compound, symmetry, theory, remark, formation energy [eV/atom], experimental value
Pb5Sb2OTe, P4/mmm, r²SCAN, -, -0.30, -
K4AgCl5, R-3m, r2SCAN+D3(BJ)-ATM, -, -1.95, -
PdNiSi2, Pmc21, r2SCAN-L, -, -0.39, -
ordered BeSe0.4Te0.6, I-4m2, DFT-LDA, -, -0.51, -
MgZnSe2, I-42d, r²SCAN, -, -1.15, -
HgSnSe, P3m1, HSE, -, -0.22, -
Al3PdY3Ge2, P-62m, HSE, doubtful: it includes the strain energy of another functional's geometry, -0.94, -
NiRhIrZr, Pmmm, SevenNet-l3i5 (machine-learned potential), -, -0.61, -
NbZrF6, Fm-3m, TPSS, doubtful: it includes the strain energy of another functional's geometry, -2.93, -
IrHfLiSi, F-43m, DFT-LDA, -, -0.88, -
ScCuSe2, I-42d, DFT-LDA, -, -0.91, -
TaTiSi2, Immm, AM05, doubtful: it includes the strain energy of another functional's geometry, -0.51, -
MoTaV2Si4, Pmm2, GGA-PBEsol, -, -0.35, -
Al2GaSb3, C222, DFT-LDA, -, -0.15, -
SnZrHfN, P-6m2, GGA-PBEsol, -, -1.22, -
Ga2Cu2MgS5, Cm, HSE, -, -0.88, -
AlGaTe3, Cmc2_1, rVV10, -, -0.31, -
Ca4Sn2Te7Se, Pm, DFT-LDA, -, -0.98, -
Al2CdO4, P-42m, GGA-PBEsol, -, -2.36, Al2CdO4 (cubic): formation enthalpy = -1916.9 kJ/mol (298 K)
VHf2NbC4, Pmmm, MACE-MPA-0 (machine-learned potential), -, -0.69, -
CuBaAs, P6_3/mmc, r²SCAN, -, -0.91, -
Sn2Ru, I4/mcm, optB86b-vdW, -, -0.18, -
perovskite ZnKF3, Pm-3m, DFT-LDA, -, -2.92, -
WRb2OCl5, I4mm, BLYP, doubtful: it includes the strain energy of another functional's geometry, -1.79, -